First-principles data

compound	space group	theory	result	experiment
F2OTi	No. 98	r2SCAN+U	cell volume per atom 17.0 Å3/atom	-
Ba2CoKO5	No. 140	r2SCAN+U	ΔEf -1.93 eV/atom	-
Be3CuIr2	No. 164	r²SCAN	cell volume per atom 10.4 Å3/atom	-
LaLu2Pt2	No. 11	PBEsol	cell volume per atom 24.6 Å3/atom	-
AlCCr2 MAX phase	-	PBE	density 5.32 g/cm³; energy above the lowest-energy combination of other phases -58 meV per atom; cohesive energy Ec 5.07 eV/atom; total DOS at the Fermi energy 0.67 per eV per atom	density 5.24 g/cm³ (theoretical (X-ray) density)
FeMn2O6W	No. 1	r2SCAN+U	maximum magnetic moment on an individual atom 4.17 Bohr magnetons; magnetization 0.00 T; energy by which FM order is favored over the best competing order -31 meV per magnetic atom	-
GeH3Na	No. 160	r²SCAN	calculated minimum direct energy gap 3.03 eV	-
Ba2CaCl6	No. 14	r2SCAN+rVV10	cell volume per atom 29.1 Å3/atom	-